Simulation summary

* BaRh2Sn (R-3m): DFT (r2SCAN) resistivity–mean free path product in the basal plane 9.782 10⁻¹⁶ Ω m²
* bcc Ta, -0.5% biaxial strain in the (111) plane: DFT (r2SCAN) resistivity–mean free path product in the basal plane 4.333 10⁻¹⁶ Ω m², ρλ along the c-axis 4.295 10⁻¹⁶ Ω m², E(ε) − E(0) 0.712 meV atom⁻¹, mean in-plane stress σ∥ (positive = tensile) -1.421 GPa
* BaSrAuGe (R3m), on the lattice of BaSrCuGe: DFT (r2SCAN) resistivity–mean free path product in the basal plane 20.68 10⁻¹⁶ Ω m², ρλ along the c-axis 67.94 10⁻¹⁶ Ω m²
* LaYCu2Si2 (P-3m1): DFT-PBEsol resistivity–mean free path product in the basal plane 23.72 10⁻¹⁶ Ω m², ρλ along the c-axis 40.48 10⁻¹⁶ Ω m², νH 0.249, longitudinal sound speed in the polycrystalline material 5.439 km s⁻¹, transverse acoustic velocity vT in polycrystalline form 3.144 km s⁻¹, Debye temperature (elastic) 387.6 K
* ZrIrCuZn (I-4m2), on the lattice of ZrIrPtZn: DFT (r2SCAN) resistivity–mean free path product in the basal plane 17.28 10⁻¹⁶ Ω m², ρλ along the c-axis 12.39 10⁻¹⁶ Ω m²
* YPd2ZnGa2 (P-3m1): DFT-PBEsol resistivity–mean free path product in the basal plane 10.76 10⁻¹⁶ Ω m², ρλ along the c-axis 16.98 10⁻¹⁶ Ω m², νH 0.389, longitudinal sound speed in the polycrystalline material 4.152 km s⁻¹, transverse acoustic velocity vT in polycrystalline form 1.769 km s⁻¹, Debye temperature (elastic) 230.9 K
* Ag2CuSi (P4/mmm): DFT (r2SCAN) resistivity–mean free path product in the basal plane 8.243 10⁻¹⁶ Ω m², ρλ along the c-axis 11.00 10⁻¹⁶ Ω m²
* LuIn2Al (P4/mmm): DFT-PBEsol resistivity–mean free path product in the basal plane 10.22 10⁻¹⁶ Ω m², ρλ along the c-axis 12.37 10⁻¹⁶ Ω m², νH 0.269, longitudinal sound speed in the polycrystalline material 3.767 km s⁻¹, transverse acoustic velocity vT in polycrystalline form 2.117 km s⁻¹, Debye temperature (elastic) 253.0 K
* LaSc2Zn (P4/mmm): DFT-PBEsol resistivity–mean free path product in the basal plane 9.699 10⁻¹⁶ Ω m², ρλ along the c-axis 15.44 10⁻¹⁶ Ω m², νH 0.241, longitudinal sound speed in the polycrystalline material 4.111 km s⁻¹, transverse acoustic velocity vT in polycrystalline form 2.401 km s⁻¹, Debye temperature (elastic) 278.1 K
* La2GaTe (P4/mmm): DFT (r2SCAN) resistivity–mean free path product in the basal plane 23.55 10⁻¹⁶ Ω m², ρλ along the c-axis 18.04 10⁻¹⁶ Ω m²
* MoNiAl2 (Fm-3m), +3% biaxial strain in the (001) plane, other dimensions held: DFT (r2SCAN) resistivity–mean free path product in the basal plane 7.465 10⁻¹⁶ Ω m², ρλ along the c-axis 7.437 10⁻¹⁶ Ω m², mean in-plane stress σ∥ (positive = tensile) 9.645 GPa
* InGeTe2 (R-3m), +3% biaxial strain in the (0001) plane, other dimensions held: DFT (r2SCAN) resistivity–mean free path product in the basal plane 17.57 10⁻¹⁶ Ω m², ρλ along the c-axis 14.81 10⁻¹⁶ Ω m², E(ε) − E(0) 16.45 meV atom⁻¹, mean in-plane stress σ∥ (positive = tensile) 2.859 GPa
* AgPtNiZn (I-4m2): DFT (r2SCAN) resistivity–mean free path product in the basal plane 8.507 10⁻¹⁶ Ω m², ρλ along the c-axis 9.127 10⁻¹⁶ Ω m²
* Lu2SiSe (P4/mmm): DFT (r2SCAN) resistivity–mean free path product in the basal plane 35.60 10⁻¹⁶ Ω m², ρλ along the c-axis 38.39 10⁻¹⁶ Ω m²
* ZnPdCuSn (I-4m2): DFT (r2SCAN) resistivity–mean free path product in the basal plane 11.99 10⁻¹⁶ Ω m², ρλ along the c-axis 22.44 10⁻¹⁶ Ω m²
* Pd2AuZn3 (P4/mmm): DFT-PBEsol resistivity–mean free path product in the basal plane 10.87 10⁻¹⁶ Ω m², ρλ along the c-axis 9.547 10⁻¹⁶ Ω m², νH 0.382, longitudinal sound speed in the polycrystalline material 4.239 km s⁻¹, transverse acoustic velocity vT in polycrystalline form 1.855 km s⁻¹, Debye temperature (elastic) 257.1 K